First-principles data

Crystal; Space group; Method; Result
Pd3Ni2Fe3; Pmmm; DFT-r2SCAN; Ni local moment 0.85 Bohr magnetons
PbGd2At2; P-3m1; r2SCAN+rVV10 shifted to the HSE06 gap; "n(E ⊥ c) at 589 nm 1.84; n (E ∥ c, λ = 589 nm) 3.24"
C22H12S4; C2/c; r2SCAN+rVV10; "effective mass of electrons along the crystallographic b axis 1.3 m0; electron effective mass along c 3.1 m0"
Ag3Au3Zn10; P-62m; DFT-r2SCAN; "nearest-neighbour Zn–Zn distance 2.53 Å; minimum Au–Zn interatomic distance 2.57 Å; minimum Ag–Zn interatomic distance 2.65 Å"